- ErCu4In intermetallic (No. 216): PBEsol mean atomic volume 15.0 Å³ per atom